r²SCAN+rVV10 run on OH-terminated α-cristobalite SiO2(101) with 4.9 single Si-OH groups per nm², loss peak (mostly the O-H stretch of hydrogen-bonded OH bonded to Si) in the infrared difference spectrum (after less before, reacting groups only, field normal to the surface, 20 cm-1 line width) of the step O-MoCl4* + BEt3 → O-MoEtCl3* + BEt2Cl (earlier: MoCl5 binds at O-H and loses Cl as HCl), computational cell 1.6 nm² in area (remark: such values missed their lab check in r2SCAN+rVV10; the product may have lower forms) finished: harm. freq. = 3634 cm-1